First-principles data

Calculations on ordered Hg₀.₇₅Zn₀.₂₅Te (No. 38) with PBEsol+D3(BJ) (remark: doubtful: it includes the strain energy of another functional's geometry) yield a relative energy vs. I-42m ordering of 8.614 meV atom⁻¹.
With TPSS, we obtain for AgNi₄Ir (No. 156) (remark: doubtful: it includes the strain energy of another functional's geometry) a formation energy per atom of 0.21 eV/atom.
Calculations on ordered SnS₀.₂₅Se₀.₅Te₀.₂₅ (No. 123) with PET-MAD-S 1.6 (machine-learned potential) (remark: without LO-TO splitting) yield a maximum zone-center phonon frequency (no LO-TO splitting) of 167 cm⁻¹.
Calculations on Sm₃LaN₄ (No. 221) (-1.2% uniaxial strain parallel to [110]) with PET-OMat-S (machine-learned potential) yield an elastic strain energy of 1.680 meV atom⁻¹ and a σ_uniaxial (tensile > 0) of -2.677 GPa.